Simulation summary

1. 4H-SiC, complex of magnesium at the silicon position and magnesium at the silicon position, 4H polytype, charge +1, spin 5/2, on the hexagonal site of Si and the quasi-cubic site of Si, about Cs symmetry, nucleus: C with 3 Si at 1.84 to 1.85 Å and 1 Mg at 2.11 Å, 3.26 Å from the atom with the most spin: DFT-HSE06 principal ¹³C hyperfine value (smallest in size) 1.92 MHz, principal ¹³C hyperfine value (middle in size) 1.98 MHz, principal ¹³C hyperfine value (largest in size) 19.4 MHz, core-polarization part of the isotropic ¹³C hyperfine coupling -7.27 MHz